Calculated properties

Q: What does HISS give for a Va_O-Mg_Al pair in corundum (alumina) (net magnetization 1 μB (q = 0), 0 μB (q = -1)) (remark: such values missed their lab check)?
A: The Eem for electron capture at q = 0 (vertical, if radiative) is 2.36 eV, the vertical photoionization energy for electron emission from charge state -1 is 5.76 eV, the vertical emission energy for radiative hole capture at charge state -1 is 3.68 eV and the optical ionization energy (vertical) for hole detrapping from charge 0 is 7.08 eV.

Q: What does hybrid DFT (HSE06) give for Ga on Si's site next to Zr on Si's site in alpha-quartz SiO2 [P3221] (net spin 2 μB at charge +1 and 1 μB at charge 0, in a metastable form at charge +1) (remark: the same atoms are lower as another defect; such energies were too low in their lab check)?
A: The Eem for electron capture at q = +1 (vertical, if radiative) is 6.42 eV and the optical ionization energy (vertical) for hole detrapping from charge +1 is 1.41 eV.

Task: estimate the DFT (r2SCAN) result for Mg_Zr in monoclinic zirconia (net magnetization 1 μB (q = -1), 0 μB (q = -2)) (remark: one charge is never the lowest (negative U); such energies were too low in their lab check).
Answer: Eem for electron capture at q = -1 (vertical, if radiative) 2.70 eV

Q: What does DD-r2SCAN give for Au_Sn in rutile tin dioxide (net magnetization 0 μB (q = +1), 1 μB (q = 0)) (remark: such values missed their lab check)?
A: The Eem for electron capture at q = +1 (vertical, if radiative) is 0.46 eV, the vertical photoionization energy for electron emission from charge state 0 is 2.90 eV, the vertical emission energy for radiative hole capture at charge state 0 is 1.09 eV and the optical ionization energy (vertical) for hole detrapping from charge +1 is 3.53 eV.